First-principles data

Crystal; Symmetry; Method; Result
sodium lithium molybdenum oxide Na3LiMo4O12; Im-3m; r2SCAN; "ρ_calc 4.70 g/cm^3; energy relative to the most stable decomposition products 48 meV/atom; cohesive energy Ec 5.24 eV per atom; density of states at the Fermi level 0.21 per eV per atom"
CaFeLaNiO6; Pc; r2SCAN; "ρ_calc 5.90 g/cm^3; cohesive energy Ec 5.63 eV per atom"